Calculated properties

[DFT-PBEsol] HgSeTe3Zn3 (Cm): CBM effective mass = 0.05 m₀
[PET-MAD-S 1.6 (machine-learned potential)] PbGeO4 (Cmmm), Sb substituting for Pb, 1 in 4: substitution energy = -2.16 eV
[DFT-PBEsol] IrPd (R-3m), (11-20) surface, 5.4 Å film: E_surf = 2.60 J/m^2
[DFT (LDA)] Nb2O8VW (P2/m): unit-cell parameter a = 4.791 Å, lattice constant b = 2.814 Å, c lattice constant = 9.585 Å, conventional unit cell angle β = 90.23 degrees
[DFT-PBEsol] SnGeO4 (Pmmm): ΔH_f = -1.70 eV atom⁻¹
[DFT-PBEsol] Zn2Mn3O8 (P63mc), Al substituting for Zn (6-fold site), 1 in 4: total spin magnetic moment of the cell = 17 Bohr magnetons, maximum local spin moment = 2.274 Bohr magnetons
[optB86b-vdW] AlBN2 (11-20) (P3m1), 8.6 Å film: EA = 2.73 eV
[DFT-PBE] HfN2Ti (010) (Pmmn), 8.8 Å film: density of electronic states g(E) within roughly 0.2 eV on either side of the Fermi level = 0.445 states/eV per atom
[DFT-PBEsol] N5Sc3Y2 (010) (Immm), 7.0 Å film: ⟨d_NN⟩ = 2.236 Å, film thickness t from the outermost nuclear positions = 4.729 Å, separation of the closest pair of atoms = 2.129 Å
[DFT (r2SCAN)] AlAs2Ga5Sb4 (C2): calculated energy band gap = 0.64 eV
[DFT-PBEsol] In3Ni2, (0001)-cut slab, about 11 Å thick: unit-cell parameter a = 4.352 Å, ⟨d_NN⟩ = 2.619 Å, separation of the outermost nuclei along the surface normal = 8.945 Å
[DFT (r2SCAN)] HgSeTeZn (11-20) (R3m), 4.3 Å film: E_surf = 0.12 J/m^2